formula  space group  functional  E_form [eV/atom]
CBr3F  Pnma, orthorhombic  r2SCAN+D4  -0.3
Cd3AsAt3  P3m1, trigonal  r2SCAN+rVV10  -0.4